Within PBEsol+DMFT, AlGaFe (I4mm) (under an applied pressure of 4 GPa) is found to have a maximum PM-phase persistent d-shell moment of 0.157 Bohr magnetons, a maximum equal-time d-shell moment of 1.631 Bohr magnetons and a quasiparticle mass renormalization of 1.426.
Within PBEsol+DMFT, Zn4CuMgO6 (P3) is found to have a maximum PM-phase persistent d-shell moment of 0.946 Bohr magnetons and a maximum equal-time d-shell moment of 0.976 Bohr magnetons.
CoV8 (I4/mmm) was studied in PBEsol+DMFT, where its maximum PM-phase persistent d-shell moment equals 0.243 Bohr magnetons, its maximum equal-time d-shell moment equals 1.906 Bohr magnetons and its quasiparticle mass renormalization equals 1.304.
Within PBEsol+DMFT, MoWFe2As4 (Pm) is found to have a maximum PM-phase persistent d-shell moment of 1.580 Bohr magnetons, a maximum equal-time d-shell moment of 2.205 Bohr magnetons and a quasiparticle mass renormalization of 2.773.